Calculated properties

At the r²SCAN+rVV10 level, AgBi (P21/m) shows a reflectivity at 450 nm of 62 %, a reflectivity at 550 nm of 67 %, a reflectivity at 633 nm of 68 % and a reflectivity at 650 nm of 69 %.
According to r2SCAN, Ba5In2Al3Sn (P-6m2) has a Bader partial charge averaged over Ba sites of 1.10 e, a Bader partial charge averaged over In sites of -1.30 e, a Bader partial charge averaged over Al sites of -0.26 e and a Bader partial charge averaged over Sn sites of -2.14 e.